Tl3AgTe2 [P21/c] was studied in r²SCAN+rVV10, where its mean Bader basin volume (Tl) equals 29.7 Å³, its mean Bader basin volume (Ag) equals 21.3 Å³ and its mean Bader basin volume (Te) equals 36.6 Å³. Within r²SCAN+rVV10, C26H28Cl2N4O2RuS2 [C2] is found to have a mean Bader basin volume (N) of 11.1 Å³, a mean Bader basin volume (H) of 6.4 Å³, a mean Bader basin volume (Ru) of 13.2 Å³, a mean Bader basin volume (C) of 10.8 Å³, a mean Bader basin volume (O) of 18.1 Å³ and a mean Bader basin volume (S) of 10.5 Å³. Within r²SCAN+U, Na2CuNiF6 [P21/c] is found to have a mean Bader basin volume (Na) of 8.0 Å³, a mean Bader basin volume (Cu) of 8.8 Å³, a mean Bader basin volume (Ni) of 8.7 Å³ and a mean Bader basin volume (F) of 13.5 Å³. S₂Sb₂Te [R3̄m] was studied in r²SCAN+rVV10, where its mean Bader basin volume (Sb) equals 22.3 Å³, its mean Bader basin volume (Te) equals 32.5 Å³ and its mean Bader basin volume (S) equals 28.9 Å³. Within r²SCAN, Ag₂La₇Ru₂ [Imm2] is found to have a mean Bader basin volume (La) of 27.9 Å³, a mean Bader basin volume (Ru) of 31.0 Å³ and a mean Bader basin volume (Ag) of 34.0 Å³. Zr2Cu2Si3 [Cmcm] was studied in r²SCAN, where its mean Bader basin volume (Zr) equals 14.2 Å³, its mean Bader basin volume (Cu) equals 13.2 Å³ and its mean Bader basin volume (Si) equals 17.2 Å³. Within r²SCAN+U, CuMgP2O7 [C2] is found to have a mean Bader basin volume (Cu) of 10.1 Å³, a mean Bader basin volume (Mg) of 4.7 Å³, a mean Bader basin volume (P) of 2.7 Å³ and a mean Bader basin volume (O) of 13.9 Å³. Within r²SCAN, TiNbP [Pnma] is found to have a mean Bader basin volume (Ti) of 11.1 Å³, a mean Bader basin volume (Nb) of 15.9 Å³ and a mean Bader basin volume (P) of 19.4 Å³. Within r²SCAN, Mo₂O₁₁P₂ [P2₁/m] is found to have a mean Bader basin volume (Mo) of 8.8 Å³, a mean Bader basin volume (P) of 2.8 Å³ and a mean Bader basin volume (O) of 15.9 Å³. alpha-SnO [P4/nmm] was studied in r²SCAN+rVV10, where its mean Bader basin volume (Sn) equals 21.4 Å³ and its mean Bader basin volume (O) equals 13.0 Å³. C₂₃H₁₅NO [P1̄] was studied in r²SCAN+rVV10, where its mean Bader basin volume (C) equals 9.8 Å³, its mean Bader basin volume (H) equals 6.5 Å³, its mean Bader basin volume (O) equals 18.9 Å³ and its mean Bader basin volume (N) equals 16.1 Å³. FePtAs6 [C2/m] was studied in r²SCAN, where its mean Bader basin volume (Fe) equals 11.3 Å³, its mean Bader basin volume (Pt) equals 19.9 Å³ and its mean Bader basin volume (As) equals 19.4 Å³. Within r²SCAN, Sc4NiRh2Ag [R-3m] is found to have a mean Bader basin volume (Sc) of 10.8 Å³, a mean Bader basin volume (Ni) of 19.8 Å³, a mean Bader basin volume (Rh) of 25.8 Å³ and a mean Bader basin volume (Ag) of 22.6 Å³. CoGe₂La [Cmcm] was studied in r²SCAN, where its mean Bader basin volume (La) equals 21.6 Å³, its mean Bader basin volume (Co) equals 14.5 Å³ and its mean Bader basin volume (Ge) equals 20.8 Å³. Within r²SCAN, La₂Rh₂Zn [C2/c] is found to have a mean Bader basin volume (La) of 22.4 Å³, a mean Bader basin volume (Rh) of 23.4 Å³ and a mean Bader basin volume (Zn) of 18.4 Å³. Within r²SCAN, LiZn3F8 [Cm] is found to have a mean Bader basin volume (Li) of 3.2 Å³, a mean Bader basin volume (Zn) of 8.2 Å³ and a mean Bader basin volume (F) of 14.8 Å³. IrPtZr₂ [Pmc2₁] was studied in r²SCAN, where its mean Bader basin volume (Zr) equals 13.3 Å³, its mean Bader basin volume (Ir) equals 24.4 Å³ and its mean Bader basin volume (Pt) equals 24.1 Å³. Ga₂Mg₅Sn₂ [Cmce] was studied in r²SCAN, where its mean Bader basin volume (Mg) equals 7.6 Å³, its mean Bader basin volume (Ga) equals 37.1 Å³ and its mean Bader basin volume (Sn) equals 42.5 Å³. Within r²SCAN+rVV10, C₄H₁₃NO₆P₂Zn [P1̄] is found to have a mean Bader basin volume (N) of 15.9 Å³, a mean Bader basin volume (H) of 4.9 Å³, a mean Bader basin volume (Zn) of 10.3 Å³, a mean Bader basin volume (C) of 9.4 Å³, a mean Bader basin volume (P) of 3.4 Å³ and a mean Bader basin volume (O) of 16.8 Å³. Within r²SCAN+rVV10, C₁₀H₈N₂O₂S₂Sn [P1̄] is found to have a mean Bader basin volume (N) of 9.7 Å³, a mean Bader basin volume (H) of 6.2 Å³, a mean Bader basin volume (Sn) of 28.1 Å³, a mean Bader basin volume (C) of 10.6 Å³, a mean Bader basin volume (O) of 15.1 Å³ and a mean Bader basin volume (S) of 28.5 Å³. Within r²SCAN, Cu₂MnPd₃ [Cmmm] is found to have a mean Bader basin volume (Mn) of 10.6 Å³, a mean Bader basin volume (Pd) of 16.4 Å³ and a mean Bader basin volume (Cu) of 11.2 Å³. nickel beryllide [Pm3̄m] was studied in r²SCAN, where its mean Bader basin volume (Ni) equals 15.4 Å³ and its mean Bader basin volume (Be) equals 2.0 Å³. Within r²SCAN+U+rVV10, sanguite (potassium trichlorocuprate(II)) is found to have a mean Bader basin volume (K) of 21.0 Å³, a mean Bader basin volume (Cu) of 11.5 Å³ and a mean Bader basin volume (Cl) of 29.5 Å³. Ca₂Co₂Ga₃ [C2/m] was studied in r²SCAN, where its mean Bader basin volume (Ca) equals 14.6 Å³, its mean Bader basin volume (Co) equals 18.5 Å³ and its mean Bader basin volume (Ga) equals 21.0 Å³. Within r²SCAN+rVV10, CH₁₀BN₃ [I4₁/amd] is found to have a mean Bader basin volume (C) of 4.0 Å³, a mean Bader basin volume (H) of 6.4 Å³, a mean Bader basin volume (B) of 3.9 Å³ and a mean Bader basin volume (N) of 16.3 Å³. Within r²SCAN+rVV10, Au₂Br₂ORb₆ [C2/m] is found to have a mean Bader basin volume (Rb) of 29.3 Å³, a mean Bader basin volume (Au) of 52.2 Å³, a mean Bader basin volume (O) of 22.5 Å³ and a mean Bader basin volume (Br) of 46.0 Å³. Mn(CO3)(O2) [P1] was studied in r²SCAN+U+rVV10, where its mean Bader basin volume (Mn) equals 10.0 Å³, its mean Bader basin volume (C) equals 3.0 Å³ and its mean Bader basin volume (O) equals 14.5 Å³. Within r²SCAN, KS₄SiY [P2₁] is found to have a mean Bader basin volume (K) of 22.2 Å³, a mean Bader basin volume (Y) of 14.7 Å³, a mean Bader basin volume (Si) of 5.3 Å³ and a mean Bader basin volume (S) of 32.8 Å³. Ir₂Nb₂Sr [I4/mmm] was studied in r²SCAN, where its mean Bader basin volume (Sr) equals 18.0 Å³, its mean Bader basin volume (Nb) equals 15.9 Å³ and its mean Bader basin volume (Ir) equals 28.3 Å³. Within r²SCAN, LiPuS₄U₂ [P2/m] is found to have a mean Bader basin volume (Li) of 4.0 Å³, a mean Bader basin volume (U) of 21.4 Å³, a mean Bader basin volume (Pu) of 20.7 Å³ and a mean Bader basin volume (S) of 26.6 Å³. Br₁₂Hg₄Li₃Rb [R32] was studied in r²SCAN+rVV10, where its mean Bader basin volume (Rb) equals 31.4 Å³, its mean Bader basin volume (Li) equals 3.8 Å³, its mean Bader basin volume (Hg) equals 28.1 Å³ and its mean Bader basin volume (Br) equals 39.0 Å³. Within r²SCAN, RhSc₃Zn₈ [R3m] is found to have a mean Bader basin volume (Sc) of 11.8 Å³, a mean Bader basin volume (Rh) of 21.5 Å³ and a mean Bader basin volume (Zn) of 16.2 Å³.